Computed values

formula	symmetry	system	theory	remark	top zone-centre optical mode [1/cm]
Al3B3As4Sb2	P3m1	+0.75% biaxial strain in the (0001) plane	SevenNet-l3i5+D3(BJ) (machine-learned potential)	without LO-TO splitting	704